First-principles data

Compound  Symmetry  System  Theory  Remark  Result
Ge(111), with one H on each top Ge atom  -  etch step (*Ge)GeH(OH)2 + HCl(g) → *GeH + GeHCl(OH)2(g) (HCl breaking the last Ge-Ge back bond), 1.25 nm² cell  r²SCAN+rVV10  -  Δμz per cell (TS − initial surface, z pointing out of the surface) -0.30 e Å; Hirshfeld atomic charge q(Cl) of the reacting atom at the TS -0.24 e; Hirshfeld atomic charge q(H) of the reacting atom at the TS -0.03 e; post-reaction outward dipole of the simulation cell minus that of the pre-reaction surface (any gas-phase product excluded) 0.03 e Å
gaseous AsH2(hmds)  -  name: (bis(trimethylsilyl)amino)arsine  ωB97M-V without VV10//ωB97X-D3(BJ)  not checked against measurements  static electronic polarizability (αxx + αyy + αzz)/3 23.8 Å3
In substituting for Al near the a-Al2O3/a-InGaZnO4 interface  -  4-coordinated site (all O) in amorphous Al2O3, 2.0 Å away from interface 2  HISS  one site in one model; shallow levels aren't counted  most stable charge state over the full EF range of the a-InGaZnO4 bandgap 0.00 e
amorphous InGaZnO_x (In/Ga/Zn molar ratio 1/4/1)  -  Zn atom (bonded to 5 O at 1.89 to 2.22 Å), pristine, quenched model 5  r²SCAN with semicore states  such values missed their lab check; a learned potential made the glass  nuclear quadrupole coupling constant C_Q of ⁶⁷Zn -20.8 MHz
bare, unpassivated (10-10) AlN  -  C atom (in C6O5W; bonded to O and W; one of 4 alike) of reacted W(CO)6 (split into C6O5W (on Al and N) and O (on Al)), at a coverage of 1.08/nm²  r²SCAN on r²SCAN+rVV10 geometries  other products may be lower; less sure, as electrons probably drifted into a level that the hole pulls down  final-state Bader charge of C, including the core-hole charge 0.32 e; change in adsorbate Bader electron population from the ground state to the core-hole state (overestimates electron transfer) 0.33
Dy2O3  Ia-3  chromium in an interstitial position, Δμi = 0 for all elements, relative to the elemental phases  HSE06  a lower state may be missing; a hybrid suits this metal reservoir poorly; the guest's 4f shell is frozen; not checked against measurements  formation energy with the Fermi level at midgap 1.41 eV; energetically most favorable charge state, Fermi level halfway between VBM and CBM 3 e; E_f(q = +4, EF = E_VBM) -7.17 eV; E_f(q = +3, EF = E_VBM) -6.79 eV; E_f(q = +2, EF = E_VBM) -3.93 eV; E_f(q = +1, EF = E_VBM) 0.20 eV
amorphous Si3N4 with 4.3 NH2 and 4.3 NH per nm²  -  etch step (*N)3Si(NH2) + HF(g) + HF(g) → (*N)3SiF + HF(g) + NH3(g) (HF replacing NH2, with a second HF as the proton's relay), at a site where one Si atom starts bonded to N at 1.73, N at 1.73, N at 1.79, N at 1.79 Å, 1.16 nm² cell  RPBE//r²SCAN+rVV10  r2SCAN+rVV10 missed its lab check on barriers; a higher saddle may lie on the way; its edge-sharing tetrahedra may be unusually reactive; one patch of a glass that a learned potential made; one site of one small amorphous model; the saddle covers only a later part of the step; the saddle covers only part of the step; the surface is metastable, as it has a lower form  reverse barrier from the adsorbed products 1.17 eV
fluorinated wurtzite-phase ZnO(10-10) carrying 11.9 F/nm²  -  surface F atom (bonded to Zn, and to Al of the adsorbate; 0.1 Å above the adsorbate-free surface's top heavy atom) beside reacted AlCl3 (split into AlCl2 (on F and O) and Cl (on Zn)), at a coverage of 0.75/nm²  r²SCAN ΔSCF on r²SCAN+rVV10 geometries  its lab check passed, but had no case like this; the surface is metastable, as it has a lower form; other products may be lower  F 1s core-level binding energy (CLBE, from the surface's pre-adsorption vacuum level, aligned to one measured peak) 692.42 eV
hydroxylated α-cristobalite SiO2(101) (single silanols, 4.9 OH/nm²)  -  Hf atom (in C6H17HfN2S; bonded to 2 N and S, and to 2 O of the surface) of the adsorbed product of the step O-Hf(NEtMe)3* + H2S → O-Hf(NEtMe)2(SH)* + HNEtMe (earlier: Hf(NEtMe)4 binds at O-H and loses NEtMe as HNEtMe), at a coverage of 0.61/nm²  HSE06 ΔSCF on r²SCAN+rVV10 geometries  its lab check passed, but had no case like this; its calibration, in a metal, may not carry over; the product may have lower forms; less sure for a transition metal in a compound  Hf 4f7/2 core-level binding energy (CLBE, from the surface's pre-adsorption vacuum level, aligned to one measured peak) 21.03 eV
Dy/Ta co-substituted anatase TiO2 with 1 Dy and 1 Ta on the Ti sublattice per 16 f.u.  -  minimum-energy configuration among those examined, symmetry P1, at zero applied stress, ideal anatase axes ordered a ≤ b  PBEsol  not checked against measurements; includes local shifts around the defects  site-averaged Ti polar displacement δa 0.013 Å; average b-axis polar displacement of titanium atoms 0.008 Å; mean Ti polar displacement along the c axis 0.003 Å
cubic GaP  -  defect pair of a substitutional sulfur impurity at the phosphorus site and a substitutional oxygen impurity at the phosphorus site, charge +1, spin 1/2, about Cs symmetry, nucleus: P with 4 Ga at 2.36 Å, 5.98 Å from the atom with the most spin, mean of 2 alike  r²SCAN on HSE06 geometries  this charge is never the stable one  Voronoi spin population of the atom 0.018 electrons
diamond cubic Si  -  defect pair of nickel in an interstitial position and a substitutional tin atom, charge +1, spin 1/2, about Cs symmetry, nucleus: Si with 4 Si at 2.34 to 2.37 Å, 4.46 Å from the atom with the most spin, mean of 2 alike  r²SCAN on HSE06 geometries  sensitive to the k-mesh; the isotropic part lacks core polarization  ²⁹Si isotropic hyperfine coupling constant -4.98 MHz; ²⁹Si dipolar hyperfine coupling T (A∥ = a_iso + 2T) -2.53 MHz
tellurium diffusion along the Σ5 (310)[001] symmetric tilt grain boundary in fcc rhodium  -  -  PBEsol  the same calculation in r2SCAN missed its lab check; may depend on the cell's width  Q along [001] (formation + migration) 1.81 eV; activation energy in the easiest direction minus the bulk value -1.70 eV; ΔQ + E_seg for the direction of lowest activation energy, with ΔQ = Qgb − Q_bulk -2.76 eV
C  Fd-3m  Be on C's site next to Si on C's site, in its lowest form at each charge  DD-r²SCAN  -  V_rel (q = 0) 8.6 Å3; strain derivative of the formation energy in charge state 0 under tensile biaxial strain in the (001) plane -451 meV/%; strain sensitivity of the defect formation energy under [110] uniaxial tensile stress, signed minimum over orientations (q = 0) -352 meV/%; rate of change of the formation energy with uniaxial-stress tensile strain along [110], q = 0, highest value over orientations -94 meV/%
amorphous In-Ga-O with In:Ga = 1:5  -  O atom (bonded to 1 In and 2 Ga; 2.62 Å from the defect) at interstitial H (charge -1; as a hydroxyl; nearest metals Ga at 2.6 Å, Ga at 2.6 Å, Ga at 2.7 Å, Ga at 2.8 Å and Ga at 3.0 Å)  HSE06 on r²SCAN geometries  such values missed their lab check; a learned potential made the glass; metals trap two of the electrons, and in HSE06 such forms are almost never as stable as charge +1; includes a lasting rearrangement of the glass; the sign means little, as η is near 1  C_Q(¹⁷O) 5.30 MHz
amorphous In-Ga-O with In:Ga = 1:2  -  O atom (bonded to 4 In; 3.05 Å from the defect) at an O vacancy (charge +2; the missing O was bonded to 1 In and 3 Ga; nearest metals Ga at 1.8 Å, Ga at 2.3 Å, In at 2.8 Å, Ga at 3.2 Å and Ga at 3.5 Å)  r2SCAN  not checked against measurements; a learned potential made the glass; without the cell's charged background, about 0.2 eV higher per unit of positive charge; with the core hole its sign may differ  initial-state O 1s core-level shift (CLS) from the mean O binding energy in the defect-free film 0.41 eV; ΔEB(O 1s, initial state) with respect to the same site in the defect-free cell 0.04 eV
gaseous BOF2  -  name: difluorooxoboron  G0W0@ωB97X-D3(BJ)//ωB97X-D3(BJ)  not checked against measurements  negative of the energy of occupied level 1 relative to vacuum, counted from the highest, degenerate levels grouped 14.1 eV; negative of the energy of occupied level 2 relative to vacuum, counted from the highest, degenerate levels grouped 14.9 eV; negative of the energy of occupied level 3 relative to vacuum, counted from the highest, degenerate levels grouped 15.8 eV; negative of the energy of occupied level 4 relative to vacuum, counted from the highest, degenerate levels grouped 15.8 eV; negative of the energy of occupied level 5 relative to vacuum, counted from the highest, degenerate levels grouped 16.4 eV; negative of the energy of occupied level 6 relative to vacuum, counted from the highest, degenerate levels grouped 16.6 eV
polar o-HfO2 co-doped on the cation sublattice with La (9.38%) and V (9.38%)  -  stress-free, one Hf26La3V3O64 SQS, most favourable unconstrained ferroelectric reversal path identified in a cell of 32 f.u.  r²SCAN+rVV10  the polar phase is strongly distorted  V‡ per cation site 34.71 Å3; computed bandgap energy (at the transition state) 2.15 eV
RuCl4(a) → RuCl3(a) + Cl(a) on the Ru(0001) surface with a preadsorbed chlorine density of 5.9 atoms/nm²  -  supercell area of 1.02 nm²  optB88-vdW//rev-vdW-DF2  the same calculation in rev-vdW-DF2 missed its lab check on clean surfaces' barriers; the barrier may be too high, as the path starts above the reactants' lowest state; any barrier to entering the layer is left out; only an estimate, as no saddle converged  ETS − E(gas-phase reactant) -2.40 eV
Ti  P6_3/mmc  freestanding 2.32-nm-thick (0001)-oriented thin film, 10-layer slab at 300 K, current in the [1-100] direction  PBEsol on rescaled r²SCAN geometries  not checked against measurements; functionals differ widely on its moments  ballistic conductance per unit width for a Fermi level shift of -0.2 eV 21.3 G₀/nm; ballistic conductance per unit width for a Fermi level shift of -0.1 eV 22.1 G₀/nm; ballistic conductance per unit width for a Fermi level shift of +0.1 eV 25.5 G₀/nm; ballistic conductance per unit width for a Fermi level shift of +0.2 eV 29.9 G₀/nm
distorted cubic TaN(100) without adsorbates  -  N atom (bonded to 2 C and Hf) of intact adsorbed Hf(NMe2)4, at a coverage of 0.65/nm²  RPBE ΔSCF on r²SCAN+rVV10 geometries  not checked against measurements; the thin slab distorts; the surface is metastable, as it has a lower form; the slab is probably too thin, so it may be 0.4 eV off; the hole is probably overscreened in this small cell; a charge-transfer final state, so the main line may lie higher  N 1s CLS (reference: N bonded to 2 C and Hf in gaseous Hf(NMe2)4, adsorbate-free surface WF added) -0.58 eV
Al(C2H5)3 adsorbed on Al-terminated γ-TiAl(110) precovered with 6.6 C2H5 per nm²  -  supercell area of 1.37 nm²  rev-vdW-DF2  the surface itself rearranges; an adsorbed state may be short-lived; may include a further rebuilding of the surface  length of the Al–C bond in the adsorbed state 1.98 Å; intramolecular C–C bond length of the adsorbed species 1.54 Å
SiH3CH3 on Si-terminated tetragonal MoSi2(112) with 6.5 CH3 nm⁻² preadsorbed  -  supercell area of 1.24 nm²  rev-vdW-DF2  the surface itself rearranges; the layer rearranges into a lower form than its reference; may include a further rebuilding of the surface  length of the C–H bond in the adsorbed state 1.10 Å; length of the C–Si bond in the adsorbed state 1.88 Å; longest silicon-hydrogen bond length in the adsorbate 1.50 Å
gaseous Cu(hfac)2  -  name: bis(hexafluoroacetylacetonato)copper  G0W0@ωB97X-D3(BJ)//ωB97X-D3(BJ)  not checked against measurements  negative of the energy of occupied level 31 relative to vacuum, counted from the highest, degenerate levels grouped 17.1 eV; negative of the energy of occupied level 32 relative to vacuum, counted from the highest, degenerate levels grouped 17.1 eV; negative of the energy of occupied level 33 relative to vacuum, counted from the highest, degenerate levels grouped 17.3 eV; negative of the energy of occupied level 34 relative to vacuum, counted from the highest, degenerate levels grouped 17.5 eV; negative of the energy of occupied level 35 relative to vacuum, counted from the highest, degenerate levels grouped 17.9 eV; negative of the energy of occupied level 36 relative to vacuum, counted from the highest, degenerate levels grouped 18.0 eV